Computed values

We ran r²SCAN on NiZr6Cl15 (Im-3m) and found that its rms displacement along one axis at 0 K (Ni) is 0.040 Å, its rms displacement along one axis at 0 K (Zr) is 0.040 Å and its rms displacement along one axis at 0 K (Cl) is 0.060 Å.
We ran r2SCAN+rVV10 on ordered Cd0.5Zn0.5Te (P3m1) and found that its rms displacement along one axis at 0 K (Cd) is 0.048 Å, its rms displacement along one axis at 0 K (Zn) is 0.052 Å and its rms displacement along one axis at 0 K (Te) is 0.041 Å.
When Cs3Sb2Br9 (caesium antimony bromide) (P-3m1) is calculated with r2SCAN+rVV10, the rms displacement along one axis at 0 K (Cs) is 0.057 Å, the rms displacement along one axis at 0 K (Sb) is 0.042 Å and the rms displacement along one axis at 0 K (Br) is 0.061 Å.
When Sr3Fe3TaSi2O14 (P321) is calculated with r2SCAN+U, the rms displacement along one axis at 0 K (Sr) is 0.042 Å, the rms displacement along one axis at 0 K (Fe) is 0.042 Å, the rms displacement along one axis at 0 K (Ta) is 0.031 Å, the rms displacement along one axis at 0 K (Si) is 0.044 Å and the rms displacement along one axis at 0 K (O) is 0.061 Å.
We ran r2SCAN+rVV10 on Zn2Sn2SbP3 (C2) and found that its rms displacement along one axis at 0 K (Zn) is 0.048 Å, its rms displacement along one axis at 0 K (Sn) is 0.038 Å, its rms displacement along one axis at 0 K (Sb) is 0.038 Å and its rms displacement along one axis at 0 K (P) is 0.049 Å.
We ran r2SCAN+rVV10 on Rb3KTl4Cl8 (R-3m) and found that its rms displacement along one axis at 0 K (Rb) is 0.057 Å, its rms displacement along one axis at 0 K (K) is 0.069 Å, its rms displacement along one axis at 0 K (Tl) is 0.049 Å and its rms displacement along one axis at 0 K (Cl) is 0.072 Å.
We ran r²SCAN on Mg3Se2S (Immm) and found that its rms displacement along one axis at 0 K (Mg) is 0.061 Å, its rms displacement along one axis at 0 K (Se) is 0.042 Å and its rms displacement along one axis at 0 K (S) is 0.052 Å.
When Y2MnSnO6 (R3) is calculated with r2SCAN+U, the rms displacement along one axis at 0 K (Y) is 0.036 Å, the rms displacement along one axis at 0 K (Mn) is 0.044 Å, the rms displacement along one axis at 0 K (Sn) is 0.031 Å and the rms displacement along one axis at 0 K (O) is 0.056 Å.
We ran r2SCAN+U on MgCo2V2O8 (C2/m) and found that its rms displacement along one axis at 0 K (Mg) is 0.052 Å, its rms displacement along one axis at 0 K (Co) is 0.042 Å, its rms displacement along one axis at 0 K (V) is 0.037 Å and its rms displacement along one axis at 0 K (O) is 0.056 Å.
We ran r2SCAN+U on SrLaCoO4 (Cmcm) and found that its rms displacement along one axis at 0 K (Sr) is 0.037 Å, its rms displacement along one axis at 0 K (La) is 0.032 Å, its rms displacement along one axis at 0 K (Co) is 0.033 Å and its rms displacement along one axis at 0 K (O) is 0.059 Å.
We ran r²SCAN on BaGa4Sb2O12 (I4/m) and found that its rms displacement along one axis at 0 K (Ba) is 0.042 Å, its rms displacement along one axis at 0 K (Ga) is 0.035 Å, its rms displacement along one axis at 0 K (Sb) is 0.028 Å and its rms displacement along one axis at 0 K (O) is 0.052 Å.
We ran r²SCAN on Tl2SiF6 (thallium fluorosilicate) (Fm-3m) and found that its rms displacement along one axis at 0 K (Tl) is 0.047 Å, its rms displacement along one axis at 0 K (Si) is 0.052 Å and its rms displacement along one axis at 0 K (F) is 0.074 Å.